Simulation summary

SrCaMg4Bi4 (P2/m) by SevenNet-l3i5 (machine-learned potential) => bulk modulus K 34 GPa
ZrW3C2 (P63/mmc) by SevenNet-0 (machine-learned potential) => bulk modulus K 208 GPa
monoclinic Ta<sub>2</sub>Nb<sub>3</sub>N<sub>5</sub> (C2/m) by PET-OMat-S (machine-learned potential) => bulk modulus K 289 GPa
trigonal PbGe<sub>11</sub> (P3m1) by PET-MAD-S 1.6 (machine-learned potential) => bulk modulus K 55 GPa
Zr3Ge3N8 (Imm2) by PET-OMat-S+D3(BJ) (machine-learned potential) => bulk modulus K 177 GPa
monoclinic CuMnOS (Pm) by PET-OMat-S (machine-learned potential) (remark: doubtful) => bulk modulus K 77 GPa
ruthenium by GFN1-xTB (tight binding) => bulk modulus K 216 GPa; vs expt.: bulk modulus = 320.8 GPa (hcp)
trigonal WMoS<sub>4</sub> (P-3m1) by rVV10 => bulk modulus K 59 GPa
GaAl2SbAs2 (I-4m2) by PBE => bulk modulus K 58 GPa
Mg4S2SeTe (P3m1) by PET-OMat-S (machine-learned potential) => bulk modulus K 45 GPa
monoclinic Sn<sub>2</sub>Si<sub>4</sub>C<sub>5</sub>Ge (Cm) by PET-OMAD-S (machine-learned potential) => bulk modulus K 151 GPa
orthorhombic FeCoPdNi (Pmmm) by MACE-MPA-0 (machine-learned potential) => bulk modulus K 181 GPa
tetragonal HgZn (P4/mmm) by LDA => bulk modulus K 77 GPa
cubic PTO (Pm-3m), in the unit cell of PbZrO<sub>3</sub> by PBEsol => bulk modulus K 82 GPa; vs expt.: unstrained PbTiO3 (tetragonal perovskite, P4mm): bulk modulus = 85.7 GPa (X-ray diffraction)
trigonal TaSnPtS<sub>6</sub> (P3m1) by rev-vdW-DF2 => bulk modulus K 47 GPa
NiWMoAl (F-43m) by PBE => bulk modulus K 206 GPa
CsCdI3 (Pm-3m) by PBEsol => bulk modulus K 23 GPa
rhombohedral LiDy<sub>4</sub>FeCd<sub>2</sub> (R-3m) by SevenNet-l3i5 (machine-learned potential) => bulk modulus K 43 GPa
tetragonal Mg<sub>5</sub>S<sub>2</sub>Se<sub>2</sub>Te (I4mm) by PET-MAD-S 1.6 (machine-learned potential) => bulk modulus K 56 GPa
trigonal MgCo<sub>3</sub>O<sub>4</sub> (P3m1) by PET-OMat-S (machine-learned potential) => bulk modulus K 128 GPa
YLuSbBi (R3m) by MACE-MPA-0 (machine-learned potential) => bulk modulus K 56 GPa
rock-salt nickel(II) oxide by SevenNet-l3i5 (machine-learned potential) (remark: not the ground state) => bulk modulus K 163 GPa; vs expt.: bulk modulus = 195 GPa (bunsenite, periclase group, adiabatic, from compression data, Birch-Murnaghan fit)
c-hafnia by MACE-MPA-0 (machine-learned potential) => bulk modulus K 248 GPa; vs expt.: HfO2 (PbCl2 type, Pnma): bulk modulus = 340 GPa
ZrSSe (P3m1) by PBE+D3(BJ) => bulk modulus K 39 GPa